First-principles data

Within DFT (PBEsol), UFe4Si4 (I4/m) (+3.6% biaxial strain in the (001) plane) (remark: not the ground state) is found to have a density of states within about 0.2 eV of the Fermi level of 1.182 states/eV per atom, a spin polarisation near the Fermi level of 57.87 %, a largest spin moment on one atom of 2.172 μB, an energy relative to the unstrained cell of 21.34 meV/atom and a mean in-plane stress, positive in tension of 6.045 GPa.
Within optB88-vdW, trigonal Hf3NbSe7Te (P3m1) (remark: doubtful: it includes the strain energy of another functional's geometry) is found to have a formation energy of -1.23 eV/atom.
Within HISS, hexagonal Zr3PtNiAgAl3 (P-62c) is found to have a density of states within about 0.4 eV of the Fermi level of 0.379 states/eV per atom.
Within RPA@r2SCAN, HfInTe2 (R-3m) is found to have a formation energy of -0.55 eV/atom.
cubic Cs2MnI6 (Fm-3m) was studied in vdW-DF2 (remark: doubtful: it includes the strain energy of another functional's geometry), where its formation energy equals -1.41 eV/atom.
Within WC, ScInPbBr6 (P312) is found to have a computed smallest direct gap of 2.323 eV.
Within DFT-LDA, HfAuCuIn (F-43m) (remark: doubtful) is found to have a mean Fermi velocity of 7.082 10⁵ m/s.
Within LAK, trigonal Hf6NO (P-3) (remark: doubtful: it includes the strain energy of another functional's geometry) is found to have an energy relative to the R-3 order of 4.649 meV/atom.
Within DFT (PBEsol), trigonal LaAu2CdGa2 (P-3m1) (uniaxial [0001] strain of +3%) is found to have a density of states within about 0.2 eV of the Fermi level of 0.495 states/eV per atom and a uniaxial stress, positive in tension of 1.854 GPa.
Within HSE06 hybrid DFT, cubic TaRhCoZn (F-43m) is found to have a density of states within about 0.2 eV of the Fermi level of 0.266 states/eV per atom, a spin polarisation near the Fermi level of 99.18 % and a largest spin moment on one atom of 1.528 μB.
Within r2SCAN meta-GGA, orthorhombic LiCoN (Pmn21) is found to have a longest distance from Li to its first shell of neighbours of 1.999 Å.
AgH4WNS4 (I-4) was studied in DFT-LDA, where its computed band gap equals 1.50 eV.